Calculated properties

With rev-vdW-DF2//r2SCAN+rVV10, we obtain for the reaction H2O(g) → O(surface) + H2(g) on initially bare TiN(100), after adsorbing 5.6 O per nm² (0.71 nm² cell) (remark: not checked against measurements; a rebuilt layer, which a real surface needn't reach) a mean reaction energy (from zero up to this coverage) of -0.71 eV.
Calculations on SiH2(NEt2)2 adsorbed on bare Cu(111) (molecular adsorption, coverage 0.67 nm⁻²) with r2SCAN+rVV10 yield a net Bader charge on the adsorbate of -0.01 e and a work function change on adsorption of -1.13 eV.
With rev-vdW-DF2, we obtain for a single N adatom on bare tetragonal W2N(001), of the β-Mo2N type (remark: the surface is metastable, as it has a lower form) a distance to the nearest W atom (at the easiest hop's saddle) of 1.74 Å, a height above the clean surface's outermost atom (at the easiest hop's saddle) of 1.60 Å, a Bader charge (at the easiest hop's saddle) of -0.97 e and a magnitude of its Hirshfeld spin moment (at the easiest hop's saddle) of 0.00 μB.
Calculations on the reaction SiH3Cl(g) → SiH2Cl* + H* (dissociative adsorption) at the two atoms of one dimer (bare Ge and bare Ge) on hydrogen-passivated (2×1) reconstruction of the silicon (001) surface, outside the reaction site (A = 2.36 nm² per surface cell) with ωB97M-V//r2SCAN+rVV10 (remark: r2SCAN+rVV10 missed its lab check on barriers) yield an activation barrier (from the adsorbed state) of 0.52 eV, a transition-state energy (relative to the separated reactants) of 0.10 eV, a reverse barrier of 2.09 eV and an overall barrier (largest rise from any state to a later one) of 0.52 eV.